Q: What does r²SCAN+SOC give for Sn$_4$Co$_4$La$_3$ (I$\bar{4}$3m)?
A: The magnetocrystalline anisotropy constant is -0.34 MJ/m³ and the E$_{MCA}$ is -0.13 meV per magnetic atom.

Task: estimate the r²SCAN+SOC result for RhRuNi$_2$ (Cm).
Answer: magnetocrystalline anisotropy constant 0.027 MJ/m³ and E$_{MCA}$ 0.0040 meV per magnetic atom

Q: What does r²SCAN+SOC give for RhPd2Pt6 (C2/m)?
A: The magnetocrystalline anisotropy constant is 2.60 MJ/m³, the E$_{MCA}$ is 2.2 meV per magnetic atom, the μ₀H_K is 21 T, the magnetic hardness parameter is 5.71 and the theoretical maximum energy product is 20 kJ/m³.

Task: estimate the r²SCAN+SOC result for Zr2MnNi2 (Immm).
Answer: magnetocrystalline anisotropy constant 0.90 MJ/m³ and E$_{MCA}$ 0.45 meV per magnetic atom

Q: What does r²SCAN+SOC give for CrGeON (Pmc21)?
A: The magnetocrystalline anisotropy constant is 0.021 MJ/m³ and the E$_{MCA}$ is 0.0070 meV per magnetic atom.

Task: estimate the r²SCAN+SOC result for Ti3Mn2Ga3 (P-62m).
Answer: magnetocrystalline anisotropy constant -0.099 MJ/m³ and E$_{MCA}$ -0.038 meV per magnetic atom

Task: estimate the r²SCAN+SOC result for Co$_2$TaMg (P4/mmm).
Answer: magnetocrystalline anisotropy constant -3.84 MJ/m³ and E$_{MCA}$ -0.70 meV per magnetic atom

Q: What does r²SCAN+SOC give for Lu2Ni3B6 (Cmmm)?
A: The magnetocrystalline anisotropy constant is 0.073 MJ/m³ and the E$_{MCA}$ is 0.051 meV per magnetic atom.

Q: What does r²SCAN+SOC give for CuRh$_4$Ni (P4/mmm)?
A: The magnetocrystalline anisotropy constant is -0.87 MJ/m³ and the E$_{MCA}$ is -0.14 meV per magnetic atom.

Q: What does r²SCAN+SOC give for Y2CoS (Cmcm)?
A: The magnetocrystalline anisotropy constant is 0.065 MJ/m³ and the E$_{MCA}$ is 0.035 meV per magnetic atom.

Task: estimate the r²SCAN+SOC result for FeMgGe (P4/nmm).
Answer: magnetocrystalline anisotropy constant -0.27 MJ/m³ and E$_{MCA}$ -0.080 meV per magnetic atom

Task: estimate the r²SCAN+SOC result for ordered CoIn$_{0.5}$Ga$_{0.5}$ (P4/mmm).
Answer: magnetocrystalline anisotropy constant 0.50 MJ/m³ and E$_{MCA}$ 0.084 meV per magnetic atom

Task: estimate the r²SCAN+SOC result for GaVSc$_2$N (P4/mmm).
Answer: magnetocrystalline anisotropy constant -0.027 MJ/m³ and E$_{MCA}$ -0.013 meV per magnetic atom

Q: What does r²SCAN+SOC give for NiFeTi$_2$ (P4/mmm)?
A: The magnetocrystalline anisotropy constant is -0.18 MJ/m³ and the E$_{MCA}$ is -0.061 meV per magnetic atom.

Q: What does r²SCAN+SOC give for NiRh2Ir (I4/mmm)?
A: The magnetocrystalline anisotropy constant is 1.74 MJ/m³ and the E$_{MCA}$ is 0.57 meV per magnetic atom.

Q: What does r²SCAN+SOC give for Rh$_5$Fe (Cmmm)?
A: The magnetocrystalline anisotropy constant is 0.82 MJ/m³ and the E$_{MCA}$ is 0.42 meV per magnetic atom.

Task: estimate the r²SCAN+SOC result for Ni$_3$Co$_3$Si$_2$ (R3m).
Answer: magnetocrystalline anisotropy constant 0.22 MJ/m³, E$_{MCA}$ 0.023 meV per magnetic atom, μ₀H_K 0.71 T, magnetic hardness parameter 0.68 and theoretical maximum energy product 117 kJ/m³

Task: estimate the r²SCAN+SOC result for LaFe3Al2 (P6/mmm).
Answer: magnetocrystalline anisotropy constant 0.24 MJ/m³ and E$_{MCA}$ 0.049 meV per magnetic atom

Q: What does r²SCAN+SOC give for Fe2Pt (Pnma)?
A: The magnetocrystalline anisotropy constant is 1.38 MJ/m³, the E$_{MCA}$ is 0.17 meV per magnetic atom and the μ₀H_K is 1.9 T.

Q: What does r²SCAN+SOC give for V$_3$P$_2$ (Pnma)?
A: The magnetocrystalline anisotropy constant is 0.053 MJ/m³ and the E$_{MCA}$ is 0.0071 meV per magnetic atom.

Task: estimate the r²SCAN+SOC result for VSb$_2$ (I4/mcm).
Answer: magnetocrystalline anisotropy constant -0.10 MJ/m³ and E$_{MCA}$ -0.040 meV per magnetic atom

Q: What does r²SCAN+SOC give for NiCo$_3$Y$_2$Ge$_4$ (P$\bar{4}$m2)?
A: The magnetocrystalline anisotropy constant is -0.11 MJ/m³ and the E$_{MCA}$ is -0.11 meV per magnetic atom.

Task: estimate the r²SCAN+SOC result for AlCo$_5$ (Cmmm).
Answer: magnetocrystalline anisotropy constant 0.42 MJ/m³, E$_{MCA}$ 0.035 meV per magnetic atom, μ₀H_K 0.74 T, magnetic hardness parameter 0.51 and theoretical maximum energy product 400 kJ/m³

Task: estimate the r²SCAN+SOC result for Fe$_4$WNb (P$\bar{3}$m1).
Answer: magnetocrystalline anisotropy constant -2.62 MJ/m³ and E$_{MCA}$ -0.33 meV per magnetic atom

Task: estimate the r²SCAN+SOC result for Cu$_2$NiMn (I4/mmm).
Answer: magnetocrystalline anisotropy constant -0.17 MJ/m³ and E$_{MCA}$ -0.050 meV per magnetic atom

Q: What does r²SCAN+SOC give for ScNbFe2 (P4/mmm)?
A: The magnetocrystalline anisotropy constant is 0.41 MJ/m³ and the E$_{MCA}$ is 0.075 meV per magnetic atom.

Task: estimate the r²SCAN+SOC result for LiFe6Ge5 (R-3m).
Answer: magnetocrystalline anisotropy constant -0.014 MJ/m³ and E$_{MCA}$ -0.0023 meV per magnetic atom

Q: What does r²SCAN+SOC give for MnAg$_3$O$_4$ (C2/c)?
A: The magnetocrystalline anisotropy constant is 0.12 MJ/m³, the E$_{MCA}$ is 0.087 meV per magnetic atom, the μ₀H_K is 1.5 T, the magnetic hardness parameter is 1.91 and the theoretical maximum energy product is 8 kJ/m³.

Q: What does r²SCAN+SOC give for Ga$_3$Co (Cmcm)?
A: The magnetocrystalline anisotropy constant is 0.0037 MJ/m³ and the E$_{MCA}$ is 0.0013 meV per magnetic atom.

Task: estimate the r²SCAN+SOC result for Ni$_{15}$Mg$_2$Ca$_2$ (R$\bar{3}$m).
Answer: magnetocrystalline anisotropy constant 1.36 MJ/m³, E$_{MCA}$ 0.14 meV per magnetic atom, μ₀H_K 9.9 T, magnetic hardness parameter 3.79 and theoretical maximum energy product 24 kJ/m³

Task: estimate the r²SCAN+SOC result for Co$_4$TaB$_2$ (Cmmm).
Answer: magnetocrystalline anisotropy constant 0.28 MJ/m³, E$_{MCA}$ 0.031 meV per magnetic atom, μ₀H_K 0.77 T, magnetic hardness parameter 0.64 and theoretical maximum energy product 172 kJ/m³

Task: estimate the r²SCAN+SOC result for Mn2FeSnN (P4/mmm).
Answer: magnetocrystalline anisotropy constant 0.31 MJ/m³, E$_{MCA}$ 0.042 meV per magnetic atom, μ₀H_K 1.7 T, magnetic hardness parameter 1.34 and theoretical maximum energy product 43 kJ/m³